Simulation summary

formula	case	method	electron affinity (EA) [eV]
tungsten(IV) sulfide	sheet	PBE+D3(BJ)	3.77